First-principles data

hybrid DFT (HSE06) run on CuSnIrS4 [Imma], (101) surface, ending in half a plane of Sn over Cu, from the bulk band edges finished: electron affinity = 3.92 eV
hybrid DFT (HSE06) run on monoclinic Ba2YCu5S6 [C2/m], (10-1) slab, Cu termination above 2 S, from the bulk band edges finished: electron affinity = 3.64 eV
hybrid DFT (HSE06) run on tetragonal Sr3SnS4 [I4/mmm], (101) slab, a half-occupied layer of SnS termination above SrS, from the bulk band edges finished: electron affinity = 2.96 eV
hybrid DFT (HSE06) run on rhombohedral ZnIrF6 [R-3], (01-12) slab, F termination above 2 F, from the bulk band edges finished: electron affinity = 7.33 eV
DFT (r2SCAN) run on Ba4In6O13 [Iba2], (100) surface, ending in half a plane of O over O, from the bulk band edges finished: electron affinity = 4.55 eV
DFT (r2SCAN) run on orthorhombic Cu2ZnSiSe2S2 [Fmm2], (113) slab, Se termination above Si, from the bulk band edges finished: electron affinity = 3.93 eV
hybrid DFT (HSE06) run on monoclinic boron sulfide [P21/c], (100) slab, B termination above 2 S and B, from the bulk band edges finished: electron affinity = 4.08 eV
hybrid DFT (HSE06) run on monoclinic Sr2Cu2ZrSe5 [C2/m], (20-1) slab, a half-occupied layer of ZrSe2 termination above Cu, from the bulk band edges finished: electron affinity = 5.13 eV
hybrid DFT (HSE06) run on Sr7Hf(BO3)6 [R-3], (10-11) surface, ending in O over B, from the bulk band edges finished: electron affinity = 1.20 eV
hybrid DFT (HSE06) run on CdSiAsP [I212121], (110) surface, ending in As over CdSi, from the bulk band edges finished: electron affinity = 3.70 eV
DFT (r2SCAN) run on rock-salt chromium nitride, (210) slab, CrN termination above CrN, from the bulk band edges finished: electron affinity = 3.91 eV
DFT (r2SCAN) run on MnGa2Se4 [I-4], (100) surface, ending in half a plane of Se over MnGa2, from the bulk band edges finished: electron affinity = 4.49 eV